TPSSh gives HfRuI2Br4 [C2/m] (remark: doubtful: it includes the strain energy of another functional's geometry) an E_mix (ref. HfRuI6 and HfRuBr6, both P-31m) of 1.014 meV atom⁻¹.